DFT results

chalcopyrite CuAlS2 (space group I-42d) was studied in r2SCAN, where its ε∞ (r2SCAN) equals 6.00.